Calculated properties

We ran r2SCAN+rVV10 on trigonal MoS2Se6W3 (P3m1) (under uniaxial strain of +2.4% in the [11-20] direction) and found that its hole eff. mass (directional harmonic avg.) is 0.851 m_e.